Calculated properties

clean monoclinic HfO₂(1̄11) surface, reaction Hf* + 2 BCl3(g) → [2 B in Hf's place, with 2 Cl adsorbed]* + HfCl4(g) at a top Hf atom (originally bonded to 6 O), 1.31 nm^2 surface supercell; ωB97M-V//r2SCAN+rVV10 (remark: not checked against measurements); ΔE_rxn of the conversion -4.85 eV
clean bixbyite In₂O₃(111), reaction In* + MoF6(g) → [1 Mo in In's place, with 3 F adsorbed]* + InF3(g) at a top In atom (originally bonded to 5 O), 1.78 nm^2 surface supercell; RPBE//r2SCAN+rVV10 (remark: not checked against measurements); ΔE_rxn of the conversion -0.98 eV
clean MgO(100) surface, reaction Mg* + BBr3(g) → [1 B in Mg's place, with 1 Br adsorbed]* + MgBr2(g) at a top Mg atom (originally bonded to 5 O), 1.41 nm^2 surface supercell; r2SCAN+rVV10 (remark: not checked against measurements); ΔE_rxn of the conversion 0.15 eV
bare (101̄0) face of hexagonal wurtzite ZnO, reaction Zn* + TiF4(g) → [1 Ti in Zn's place, with 2 F adsorbed]* + ZnF2(g) at a top Zn atom (originally bonded to 3 O), 1.34 nm^2 surface supercell; rev-vdW-DF2//r2SCAN+rVV10 (remark: not checked against measurements); ΔE_rxn of the conversion 0.08 eV
(110) face of rutile TiO₂ without adsorbates, reaction Ti* + 2 Ga(CH3)3(g) → [2 Ga in Ti's place, with 2 CH3 adsorbed]* + Ti(CH3)4(g) at a top Ti atom (originally bonded to 5 O), 1.15 nm^2 surface supercell; rev-vdW-DF2//r2SCAN+rVV10 (remark: not checked against measurements; a state may be metastable; sensitive to the slab's thickness; the new atom lies far from the old one's site); ΔE_rxn of the conversion 2.05 eV
a-Al₂O₃ surface, no adsorbates, reaction Al* + ZrCl4(g) → [1 Zr in Al's place, with 1 Cl adsorbed]* + AlCl3(g) at a top Al atom (originally bonded to 3 O), 1.11 nm^2 surface supercell; ωB97M-V//r2SCAN+rVV10 (remark: not checked against measurements; one patch of a glass that a learned potential made); ΔE_rxn of the conversion -0.16 eV
bare rutile SnO2(110), reaction Sn* + 2 BBr3(g) → [2 B in Sn's place, with 2 Br adsorbed]* + SnBr4(g) at a top Sn atom (originally bonded to 5 O), 1.29 nm² cell; r2SCAN+rVV10 (remark: not checked against measurements; sensitive to the slab's thickness); ΔE_rxn of the conversion -5.70 eV
clean NiO(100) surface, reaction Ni* + BBr3(g) → [1 B in Ni's place, with 1 Br adsorbed]* + NiBr2(g) at a top Ni atom (originally bonded to 5 O), 1.38 nm^2 surface supercell; ωB97M-V//r2SCAN+rVV10 (remark: not checked against measurements); ΔE_rxn of the conversion -0.55 eV
bare β-Ga2O3(010), reaction Ga* + WF6(g) → [1 W in Ga's place, with 3 F adsorbed]* + GaF3(g) at a top Ga atom (originally bonded to 3 O), 1.37 nm² cell; r2SCAN+rVV10 (remark: not checked against measurements; the surface is metastable, as it has a lower form); ΔE_rxn of the conversion -3.14 eV
bare monoclinic ZrO2(-111), reaction Zr* + SiCl4(g) → [1 Si in Zr's place]* + ZrCl4(g) at a top Zr atom (originally bonded to 6 O), 1.33 nm² cell; HSE06-D3(BJ)//r2SCAN+rVV10 (remark: not checked against measurements); ΔE_rxn of the conversion 1.12 eV